Simulation summary

α-AlF3(01-12) decorated with a single added AlF3 unit, added Al atom (originally bonded to 5 F) carrying 2 THF, simulation cell with a 1.92 nm² cross-section parallel to the surface by r2SCAN+rVV10 (remark: a state may be metastable) => atoms-in-molecules (AIM) Bader charge of Al 2.63 e, total Bader charge of the ligands 0.10 e, displacement of the Al atom away from the surface 0.70 Å, bond length from the Al atom to its nearest bonded surface atom 1.78 Å, remaining back-bond count of the Al atom to the surface 2